First-principles data

Within HSEsol, BaPtGe2 (barium platinum germanide) (R-3m, #166) is found to have a calculated energy band gap of 0.00 eV.

intermetallic BaSr3Pd (I4mm, #107) was studied in GGA-PBEsol, where its elastic stiffness c33 equals 21.72 GPa, its elastic stiffness c44 equals 9.53 GPa, its ν_VRH equals 0.229, its longitudinal wave speed cL in a polycrystal equals 2.804 km/s, its aggregate shear-wave velocity VS equals 1.663 km/s and its elastic-constant Debye temperature TD equals 154.3 K.